Computed values

ordered Sc<sub>0.5</sub>Al<sub>0.5</sub>N (P3m1, No. 156), P = 15 GPa by PBE0 -> computed lowest direct band-gap energy E<sub>dir</sub> 4.162 eV
ordered Hf<sub>0.5</sub>Ti<sub>0.5</sub>O<sub>2</sub> (P-4m2, No. 115), P = 6 GPa by TPSS (remark: doubtful) -> hole effective mass (harmonic mean over directions) 1.165 m_0
ZrSSe, freestanding sheet, under an in-plane biaxial strain of +0.8% by WC+SOC -> average electron effective mass 0.43 m_0
ordered Zr<sub>0.5</sub>Ti<sub>0.5</sub>Si (P2<sub>1</sub>/m, No. 11), -1.5% (100) biaxial strain by PET-OMat-S (machine-learned potential) -> mean atomic volume 16.1 Å³ per atom
HfZr<sub>2</sub>CN<sub>2</sub> (C2/m, No. 12), +1% (001) biaxial strain by LDA -> computed band gap E<sub>g</sub> 0.00 eV
ordered In<sub>0.5</sub>Ga<sub>0.5</sub>Se, freestanding sheet, under an in-plane biaxial strain of +4.8% by WC -> computed lowest direct band-gap energy E<sub>dir</sub> 0.925 eV
lead hafnium titanium oxide (Pb<sub>3</sub>HfTi<sub>2</sub>O<sub>9</sub>) (Cmm2, No. 35) by PBE+U -> hole effective mass (harmonic mean over directions) 0.534 m_0
ReRu intermetallic (P3m1, No. 156), -1.5% (0001) biaxial strain by PBEsol -> strain perpendicular to the (0001) plane 0.906 %
MoReS4 (P-6m2) by r2SCAN (remark: doubtful: it includes the strain energy of another functional's geometry) -> ΔH<sub>f</sub> -0.65 eV/atom
ordered Hf<sub>0.5</sub>Ti<sub>0.5</sub>S<sub>2</sub>, freestanding sheet by HSE06 -> computed lowest direct band-gap energy E<sub>dir</sub> 1.338 eV
C<sub>3</sub>Si<sub>5</sub> (Cm, No. 8), P = 8 GPa by PBE -> computed band gap E<sub>g</sub> 0.00 eV
ordered KAgSe<sub>0.5</sub>Te<sub>0.5</sub> (P4mm, No. 99), +0.8% [001] uniaxial strain by PET-OMat-S+D3(BJ) (machine-learned potential) -> strain energy E<sub>s</sub> 0.208 meV atom⁻¹, axial stress under uniaxial loading (tensile positive) 0.305 GPa
MgCd (P3m1), +4.5% biaxial strain in the (0001) plane, other dimensions held by PBE (remark: doubtful) -> strain energy E<sub>s</sub> 20.64 meV atom⁻¹
HfSi<sub>2</sub>O<sub>6</sub> (C222, No. 21) by MACE-MPA-0 (machine-learned potential) -> mean atomic volume 17.1 Å³ per atom
scandium bismuth iron oxide (ScBi<sub>2</sub>FeO<sub>6</sub>) (R3, No. 146), -0.75% [0001] uniaxial strain by SCAN (remark: not the ground state) -> maximum local spin moment 4.100 μ_B
InAl3O6 (R3), +0.75% biaxial strain in the (10-10) plane by PBE0@PBE -> computed band gap E<sub>g</sub> 5.83 eV
indium aluminum gallium nitride (In<sub>3</sub>AlGa<sub>2</sub>N<sub>6</sub>) (P31m, No. 157), -3% [0001] uniaxial strain by PBE0@PBE -> computed lowest direct band-gap energy E<sub>dir</sub> 2.462 eV
beryllium gallium oxide (BeGa<sub>2</sub>O<sub>4</sub>) (P2<sub>1</sub>/m, No. 11), +2.4% (001) biaxial strain by GFN1-xTB (tight binding) -> strain energy E<sub>s</sub> 7.756 meV atom⁻¹, average in-plane stress (σ<sub>xx</sub> + σ<sub>yy</sub>)/2 (tensile > 0) 4.304 GPa
rutile NbO<sub>2</sub> by revTPSS (remark: doubtful: it includes the strain energy of another functional's geometry) -> structural energy difference relative to the C2/m form -2.95 meV atom⁻¹
scandium indium gallium oxide (ScInGa<sub>2</sub>O<sub>6</sub>) (R3, No. 146), same cell size and shape as ScAl<sub>2</sub>InO<sub>6</sub> by PBEsol (remark: doubtful) -> hole effective mass (harmonic mean over directions) 2.739 m_0
SnSSe (P3m1), P3m1 order with 10% unlike pairs by PET-OMat-S+D3(BJ) (machine-learned potential) -> relative energy taking the P3m1 atomic ordering with 40% unlike-species pairs as zero -2.442 meV atom⁻¹
NiAs-type TiAs, +1.6% (0001) biaxial strain by PET-MAD-S 1.6 (machine-learned potential) -> strain energy E<sub>s</sub> 5.877 meV atom⁻¹, average in-plane stress (σ<sub>xx</sub> + σ<sub>yy</sub>)/2 (tensile > 0) 3.209 GPa
ordered In<sub>0.8</sub>Al<sub>0.2</sub>P<sub>0.8</sub>As<sub>0.2</sub> (Imm2, No. 44) by GFN1-xTB (tight binding) -> lowest optical phonon frequency at Γ (imaginary shown as negative) 26.15 cm-1
BaMnAsCl (Cm) by LDA (remark: doubtful) -> hole effective mass (harmonic mean over directions) 1.098 m_0
In<sub>4</sub>Ga<sub>3</sub>As<sub>3</sub>Sb<sub>4</sub> (Cm, No. 8), P = 3 GPa by r2SCAN -> cell length a 18.75 Å, length of lattice vector b 4.308 Å, unit-cell parameter c 10.50 Å, mass density 5.838 g cm⁻³, mean nearest-neighbour distance 2.561 Å, minimum first-shell coordination distance d<sub>min</sub> of In 2.604 Å
ordered CaCd<sub>0.5</sub>Zn<sub>0.5</sub>O<sub>2</sub> (P4/mmm, No. 123) by PW91 (remark: doubtful: the gap is so narrow that the bands may be crossed or inverted) -> computed lowest direct band-gap energy E<sub>dir</sub> 0.834 eV
Sn<sub>3</sub>S<sub>2</sub>Se<sub>4</sub> (Cm, No. 8) by LDA -> average electron effective mass 0.28 m_0
cobalt platinum silicide (CoPtSi<sub>2</sub>) (P2<sub>1</sub>, No. 4) by MACE-MPA-0 (machine-learned potential) (remark: without LO-TO splitting) -> top zone-centre optical mode 341 cm-1
zirconium tungsten titanium nitride (ZrWTi<sub>2</sub>N<sub>4</sub>) (P-3m1, No. 164) by SevenNet-l3i5 (machine-learned potential) -> mean atomic volume 10.8 Å³ per atom
Zr2GeSiO8 (I-4), +1.2% uniaxial strain along [110] by rigid-ion Morse (force field) -> mean atomic volume 10.3 Å³ per atom
rock salt LaAs (Fm-3m, No. 225), ε = +1.5% along [110], all other strain components zero by PBEsol -> computed band gap E<sub>g</sub> 0.00 eV
indium telluride (InTe) (P6<sub>3</sub>/mmc, No. 194), -0.75% [11-20] uniaxial strain by r2SCAN+rVV10 -> lowest optical phonon frequency at Γ (imaginary shown as negative) 15.66 cm-1